Simulation summary

## MnCrAl₂O₄Cl₄ in Fmm2, orthorhombic
LDA+U results
remark: doubtful: it includes the strain energy of another functional's geometry
energy relative to the composition-weighted average of CrAlO₂Cl₂ and MnAlO₂Cl₂ in their Pmm2 forms: -5.995 meV per atom